{"formula": "monoclinic HfO2", "sg": "P21/c", "case": "Sn on Hf's site, charge -1, spin 1/2, about C1 symmetry, nucleus: Hf with 7 O at 2.06 to 2.23 Å, 4.0 Å from the atom with the most spin, mean of 2 alike", "xc": "r2SCAN on HSE06 geometries", "remark": "this charge is never the stable one; the isotropic part lacks core polarization", "isotropic component of the ¹⁷⁷Hf hyperfine tensor [MHz]": 5.79, "axial part (A∥ − A_iso)/2 of the ¹⁷⁷Hf hyperfine tensor [MHz]": 0.70}
{"formula": "HfZrO4", "sg": "Pc", "case": "La on Hf's site, polar orthorhombic phase, Hf and Zr in alternate (001) planes, charge 0, spin 1/2, about C1 symmetry, nucleus: Hf with 7 O at 2.09 to 2.20 Å, 2.13 Å from the atom with the most spin", "xc": "r2SCAN on HSE06 geometries", "remark": "a lower, rearranged state exists; the defect's images may have set the spin's place; the isotropic part lacks core polarization", "isotropic component of the ¹⁷⁷Hf hyperfine tensor [MHz]": -16.2, "axial part (A∥ − A_iso)/2 of the ¹⁷⁷Hf hyperfine tensor [MHz]": -0.47}